WTaC (P3m1) | DFT-r2SCAN | computed band gap in the presence of spin-orbit coupling: 0.00 eV
NaSnP (P3m1) | r²SCAN+rVV10 | me* (DOS): 1.0 m0 | electron effective density of states (Nc) at 300 K: 2.6e+19 cm^-3 | CB1–CB2 separation: 1.61 eV | effective mass of a hole (m*h): 0.52 m0 | valence-band density-of-states effective mass: 3.1 m0 | hole effective density of states (Nv) at 300 K: 1.4e+20 cm^-3
InFe4Hf (F-43m) | DFT-r2SCAN | cell volume per atom: 14.5 A^3/atom
HgPaCl2 (R-3m) | r²SCAN+rVV10 | nearest-neighbour Pa–Cl distance: 2.80 Å | shortest Hg–Hg bond length: 3.38 Å